DFT results

Ir_Al at the Σ3 (111)[1-10] STGB in CsCl-type IrAl, one antisite atom per 0.62 nm²
functional: PBEsol
remark: not checked against measurements; the fracture surfaces are metastable
change in interfacial cohesion per antisite atom from the Rice-Wang thermodynamic model (negative = embrittling), antisite atom relaxed to its most stable site on either fracture surface: 0.20 eV

half-Heusler NiZnSb
functional: PBEsol
remark: not checked against measurements
ballistic conductance per unit area across the (001) plane: 0.762 ×10¹⁵ S/m²
ballistic conductance per unit area across the (110) plane: 0.750 ×10¹⁵ S/m²
ballistic conductance per unit area across the (111) plane: 0.788 ×10¹⁵ S/m²
average Sharvin conductance per unit area over all plane orientations: 0.767 ×10¹⁵ S/m²

amorphous oxide of In and Zn in the atomic ratio 1:3, O atom (bonded to 2 In and 2 Zn; 2.63 Å from the defect) at an O vacancy holding one H (charge +1; as H on metal; the missing O was bonded to 1 In and 3 Zn; nearest metals Zn at 1.9 Å, In at 2.1 Å, Zn at 2.3 Å, Zn at 2.8 Å and Zn at 3.2 Å)
functional: LAK on r2SCAN geometries
remark: such values missed their lab check; a learned potential made the glass
C_Q(¹⁷O): -1.81 MHz

amorphous oxide of In and Ga in the atomic ratio 3:1, O atom (bonded to 3 In and 1 Ga at 1.91 to 2.34 Å), defect-free, quenched sample 2
functional: HSE06 on r2SCAN geometries
remark: such values missed their lab check; a learned potential made the glass
C_Q(¹⁷O): 2.54 MHz

Si dangling bond (backed by two N and one O) with B in place of the Si near the interface of SiO2 on Si3N4, 0.7 Å into the amorphous Si3N4 from interface 2
functional: HSE06
remark: one site in one model; not checked against measurements
passivation reaction energy (negative if exothermic) exchanging atoms with α-rhombohedral B and Si (Fermi level at mid-gap of amorphous Si3N4): -1.87 eV

rutile (titanium(IV) oxide), interstitial hydrogen, charge +1, Cs symmetry, local vibrational mode: the highest of 2, mainly a stretch of O-H
functional: r2SCAN
remark: the perfect host has unstable modes in r2SCAN
harmonic frequency shift on replacing the defect's hydrogen with deuterium: -961.5 cm^-1
harmonic frequency ratio r = ω(H)/ω(D) for deuterium substitution of the defect's hydrogen: 1.375
harmonic wavenumber shift Δν for ¹⁸O-for-¹⁶O substitution at one oxygen atom 0.98 Å from the defect's hydrogen: -11.2 cm^-1

gas-phase ion-pair formation e⁻ + Me2O → OCH3⁺ (rearranged) + CH3⁻ + e⁻, parent molecule: dimethyl ether
functional: CCSD(T)//ωB97X-D3(BJ)
remark: not checked against measurements
Eth (thermochemical, 0 K): 10.61 eV

reaction Rh(acac)(CO)2(g) → Rh(s) + 3/2 C2H2(g) + 4 CO(g) + 2 H2(g), acac: acetylacetonate
functional: ωB97M-V with measured sublimation enthalpies
remark: this method missed its lab check
ΔH_rxn(298 K): 5.53 eV